Computed values

radium telluride (space group Fm$\bar{3}$m) by DFT-HSE06 -> theoretical band gap 2.57 eV
La$_{4}$InSnGe$_{4}$ (space group P4/m) by BEEF-vdW -> theoretical band gap 0.00 eV